Computed values

PET-OMat-S (machine-learned potential) predicts that In4GaAl3As8 (P-4m2) (remark: without LO-TO splitting) has a top zone-centre optical mode of 349 cm⁻¹.
PET-OMat-S (machine-learned potential) gives MgMnNi4Au2N2 (I4/mmm) (remark: not the ground state; without LO-TO splitting) a top zone-centre optical mode of 580 cm⁻¹.
HISS gives WPtHg (P4/nmm) (remark: without LO-TO splitting) a top zone-centre optical mode of 232 cm⁻¹.
DFT-PBEsol gives SrCu2 (P6/mmm) (remark: without LO-TO splitting) a top zone-centre optical mode of 191 cm⁻¹.